Calculated properties

ordered In0.5Ga0.25Al0.25N in I-4, +3% isotropic strain within the (001) plane by GFN1-xTB (tight binding) → strain energy 9.118 meV per atom, avg. in-plane stress (+ = tension) 3.320 GPa